Computed values

OH-terminated amorphous SiO2 (4.1 OH nm⁻²), reaction Ru(tmm)(CO)3 → Ru(tmm)(CO)2* + CO (Ru(tmm)(CO)3 = tricarbonyl(trimethylenemethane)ruthenium) at a full inhibitor layer of CF3COOH (bound by CF3COOH + OH* → C2O2F3* + H2O; 3.4 per nm²), less one molecule per cell,, 1.45 nm² cell by optB88-vdW//r²SCAN+rVV10 (remark: not checked against measurements; an unconfirmed saddle; one patch of a glass that a learned potential made; the slab has a lower form) → ETS relative to the separated reactants 0.99 eV, Ea from the adsorbed state 1.80 eV, transition-state energy difference between the inhibited and uninhibited surfaces (inhibited − uninhibited, each at its best site) 0.29 eV
clean Ru(0001) surface, reaction HfI4 → HfI3* + I* at a full inhibitor layer of aniline (bound by aniline → C6H6N* + ½ H2; 1.9 per nm²), 1.57 nm² cell by r²SCAN+rVV10 (remark: not checked against measurements; an unconfirmed saddle; the inhibitors move aside, over an unknown barrier) → ETS relative to the separated reactants -4.04 eV, transition-state energy difference between the inhibited and uninhibited surfaces (inhibited − uninhibited, each at its best site) 1.53 eV
clean W(110) surface, reaction [C4H10O3P]H* + Mo(NtBu)2(NMe2)2 → [C4H10O3P]Mo(NtBu)2(NMe2)* + HNMe2 (Mo(NtBu)2(NMe2)2 = bis(tert-butylimido)bis(dimethylamido)molybdenum) at a full inhibitor layer of butylphosphonic acid (bound by BuPO3H2 → PC4H10O3* + ½ H2; 5.4 per nm²), less one molecule per cell,, 1.48 nm² cell by optB88-vdW//r²SCAN+rVV10 (remark: not checked against measurements; from a constrained structure, not a true saddle; other bonds change too; the reference layer relaxed to a lower form; the top may be a constrained point on the way into the layer) → ETS relative to the separated reactants -0.14 eV, Ea from the adsorbed state 0.79 eV
clean Cu(111) surface, reaction [C2H3O2]* + HfI4 → I* + [C2H3O2]HfI3* at a full inhibitor layer of acetic acid (bound by AcOH → C2H3O2* + ½ H2; 6.7 per nm²), less one molecule per cell,, 1.48 nm² cell by optB88-vdW//r²SCAN+rVV10 (remark: not checked against measurements; the top may be a constrained point on the way into the layer) → ETS relative to the separated reactants 0.01 eV
amorphous Si3N4 with surface densities of 4.3 NH2 and 4.3 NH per nm², reaction N-H* + MoO2Cl2 → N-MoO2Cl* + HCl at a full inhibitor layer of benzotriazole (bound by benzotriazole + NH2* → C6H4N3* + NH3; 3.4 per nm²), 1.16 nm² cell by ωB97M-V//r²SCAN+rVV10 (remark: not checked against measurements; a higher saddle may lie on the way; an unconfirmed saddle; its edge-sharing tetrahedra may be unusually reactive; one patch of a glass that a learned potential made; the slab has a lower form) → ETS relative to the separated reactants 1.08 eV, Ea from the adsorbed state 1.96 eV
bare TiN(100), reaction [C2H3O2]* + Ru(chd)(CO)3 → [C2H3O2]Ru(chd)(CO)2* + CO (Ru(chd)(CO)3 = tricarbonyl(1,3-cyclohexadiene)ruthenium) at a full inhibitor layer of acetic acid (bound by AcOH → C2H3O2* + ½ H2; 5.6 per nm²), 1.78 nm² cell by r²SCAN+rVV10 (remark: not checked against measurements; from a constrained structure, not a true saddle) → ETS relative to the separated reactants 3.66 eV
Si30C10O55H30 supercell representing OSG (SiCOH) with 1 terminal methyl per 3 Si, reaction Si-O + H2 → Si-H + H-O of one molecule with one Si-O bond, at one 1.61 Å bond picked as typical, with the attacked Si bonded to 4 O, and the leaving O to 2 Si at an angle of 132° to the bond by r²SCAN on r²SCAN+rVV10 geometries (remark: barely checked against measurements; the glass is a bond-switching model; probably about 0.2 eV too low, to judge by coupled cluster on molecules) → relative TS energy ΔETS (w.r.t. the gas-phase reactant and guest-free glass) 2.73 eV, ETS − E(lowest state of the molecule beside the bond) 2.76 eV
amorphous Al2O3 with no terminating surface groups, reaction Hf(NEtMe)4 → Hf(NEtMe)3* + NEtMe* (Hf(NEtMe)4 = tetrakis(ethylmethylamido)hafnium), 1.11 nm² cell by r²SCAN+rVV10 (remark: this method missed its lab check on barriers; an unconfirmed saddle; crowded by its periodic images; one patch of a glass that a learned potential made) → ETS relative to the separated reactants -3.29 eV
OH-terminated amorphous HfO2 (6.7 OH nm⁻²), reaction MoO2Cl2 → MoO2Cl* + Cl* at a full inhibitor layer of (dimethylamino)trimethylsilane (bound by SiMe3(NMe2) + H* → SiC3H9* + C2H7N; 2.5 per nm²), less one molecule per cell,, 1.19 nm² cell by optB88-vdW//r²SCAN+rVV10 (remark: not checked against measurements; from a constrained structure, not a true saddle; one patch of a glass that a learned potential made) → ETS relative to the separated reactants -1.57 eV, transition-state energy difference between the inhibited and uninhibited surfaces (inhibited − uninhibited, each at its best site) -0.05 eV
OH-terminated amorphous TiO2 (4.1 OH nm⁻²), reaction Ru(tmm)(CO)3 → Ru(tmm)(CO)2* + CO (Ru(tmm)(CO)3 = tricarbonyl(trimethylenemethane)ruthenium) at a full inhibitor layer of butylphosphonic acid (bound by BuPO3H2 + OH* → PC4H10O3* + H2O; 3.4 per nm²), 1.46 nm² cell by HSE06-D3(BJ)//r²SCAN+rVV10 (remark: not checked against measurements; one patch of a glass that a learned potential made) → ETS relative to the separated reactants 1.71 eV, Ea from the adsorbed state 2.46 eV, transition-state energy difference between the inhibited and uninhibited surfaces (inhibited − uninhibited, each at its best site) 0.90 eV, energy of the adsorbed products relative to the separated reactants 1.11 eV, ΔE_rxn (separated reactants → separated products) 1.26 eV